{"formula": "gaseous LaBr2⁻", "case": "singlet, anion of: lanthanum dibromide", "xc": "ωB97X-D3(BJ)", "center–ligand internuclear distance R(La–Br) [angstrom]": 2.777, "Br–La–Br angle [°]": 135}